Calculations on tetragonal hafnium(IV) sulfide [P4_2/nmc, No. 137] with HSE06@PBE yield a calculated smallest direct gap of 1.720 eV.
With DFT-PBEsol, we obtain for monoclinic Zr2TiGeO8 [Cm, No. 8] ((100) plane strained biaxially by +3%) an electron effective mass of 1.29 m₀.